With one-shot HSE06 on r2SCAN+rVV10 orbitals and geometries, we obtain for an isolated ZnO(0001) slab of 7 cation planes built from the P6_3mc wurtzite phase (2×2 cell, with 2 × (OH⁻ added on the positive face and H⁺ added on the negative face), doped with 1 In for Zn and 1 N for O per 36 Å² cell, dopants in the outermost cation layer at the polarization's negative face) (remark: not checked against measurements) a solution energy (taking up bixbyite In2O3 and NH3 and giving off wurtzite ZnO and H2O) of 0.981 eV per In. Calculations on a polar o-phase (Pca21) HfO2 (100) film with 6 layers of metal ions and vacuum on both sides (polar axis c, 1×2 cell, bare, doped with 2 In for Hf and 1 O vacancy per 51 Å² cell, dopants in the middle layers) with LDA on r2SCAN+rVV10 geometries (remark: not checked against measurements; the doped film is only metastable; includes a rearrangement of a face) yield a doping energy per In atom, bixbyite In2O3 source and m-HfO2 sink of 0.818 eV per In and a vacuum-level step change abs(ΔE_vac(doped) − ΔE_vac(undoped)) of 0.33 eV.